formula & system & theory & remark & result \\
\hline
clean Cu(100) & ordered monolayer of the amine C4H11N (R-NH2 → RNH2*, R = butyl), 5.26 molecules per nm², 2 per cell & rev-vdW-DF2 & this kind of calculation missed its lab check; such changes were mostly too negative & change in work function after coating (Δφ) -2.92 eV \\
clean monoclinic HfO₂(1̄11) & ordered monolayer of the phosphonic acid C12H11O3P (R-PO(OH)2 → RPO3H* + H*, R = biphenyl-4-yl, H* on a surface anion), 4.58 molecules per nm², 2 per cell & BEEF-vdW on rev-vdW-DF2 geometries & this kind of calculation missed its lab check; such changes were mostly too negative; a proton has passed between the heads, so the equation gives their average form & work function change upon coating (vacuum level shift, no band bending) -1.50 eV \\
clean W(110) & ordered monolayer of the phosphonic acid C6H7O3P (R-PO(OH)2 → RPO3* + H2, R = phenyl), 4.72 molecules per nm², 2 per cell & BEEF-vdW on rev-vdW-DF2 geometries & this kind of calculation missed its lab check; such changes were mostly too negative & change in work function after coating (Δφ) -1.68 eV \\
clean Mo(110) & ordered monolayer of the thiol C10H5F17S (R-SH → RS* + ½ H2, R = 1H,1H,2H,2H-perfluorodecyl), 3.58 molecules per nm², 1 per cell & r2SCAN+rVV10 on rev-vdW-DF2 geometries & this kind of calculation missed its lab check; such changes were mostly too negative & change in work function after coating (Δφ) -0.11 eV \\
clean α-Al₂O₃(0001) surface & ordered monolayer of the thiol C6H5F9S (R-SH → RS* + H*, R = 1H,1H,2H,2H-perfluorohexyl, H* on a surface anion), 2.04 molecules per nm², 2 per cell & r2SCAN+rVV10 on rev-vdW-DF2 geometries & this kind of calculation missed its lab check; such changes were mostly too negative & work function change upon coating (vacuum level shift, no band bending) 0.24 eV \\